{"formula": "Σ21 (4-21)[11-2] symmetric tilt grain boundary in diamond-cubic C", "xc": "r²SCAN", "remark": "not checked against measurements", "work of separation [J/m²]": 5.89}